Calculated properties

Na2BiSbO6 (R3), +1% biaxial strain in the (0001) plane, other dimensions held; DFT-PBE (remark: doubtful); hole mass (harmonic mean over directions) 6.088 m_e
Tl2LaLuS4 (C2/m), on the lattice of Cs2LaLuS4; DFT-r2SCAN; hole mass (harmonic mean over directions) 0.651 m_e
KLiTa2O6 (R3); DFT-PBEsol (remark: doubtful); hole mass (harmonic mean over directions) 1.907 m_e
Cs2SnGeCl6 (Pm); DFT (LDA) (remark: doubtful); hole mass (harmonic mean over directions) 1.577 m_e
KLaSn2O6 (P4/mmm); DFT (LDA) (remark: doubtful); hole mass (harmonic mean over directions) 1.824 m_e
RbLiFBr (R3m); r2SCAN+D4 (remark: doubtful); hole mass (harmonic mean over directions) 1.184 m_e
Na3SbO4 (P-43n); DFT-PBEsol; hole mass (harmonic mean over directions) 3.158 m_e
LaAlTa2S8 (C2); DFT-PBE; hole mass (harmonic mean over directions) 0.524 m_e
BaSrHf2O6 (P4/mmm), +1.5% shear strain between [110] and [001]; DFT-PBE (remark: doubtful); hole mass (harmonic mean over directions) 1.271 m_e
ScInYGaN4 (P2/m), -0.8% uniaxial strain along [100]; DFT-PBEsol (remark: doubtful: the gap is so narrow that the bands may be inverted); hole mass (harmonic mean over directions) 0.517 m_e
Cu2PbO2 (C2/c), +1.12% shear strain between [001] and [010]; DFT-PBEsol (remark: doubtful); hole mass (harmonic mean over directions) 1.343 m_e
YTaO4 (P-4m2); DFT-PBEsol; hole mass (harmonic mean over directions) 1.313 m_e
Cs5AgTe3 (P-62m); DFT-PBEsol; hole mass (harmonic mean over directions) 1.649 m_e; elastic constant C11 18.34 GPa; elastic constant C12 15.20 GPa; elastic constant C13 -0.37 GPa; elastic constant C33 14.38 GPa
RbNaH2O2 (Pm); DFT-PBE (remark: doubtful); hole mass (harmonic mean over directions) 1.954 m_e
KGaSe2 (I-42d); DFT-PBEsol; hole mass (harmonic mean over directions) 0.524 m_e; elastic constant C11 63.28 GPa; elastic constant C12 23.36 GPa; elastic constant C13 18.70 GPa; elastic constant C33 22.26 GPa
CdZn3O4 (Pm); DFT-r2SCAN; hole mass (harmonic mean over directions) 0.425 m_e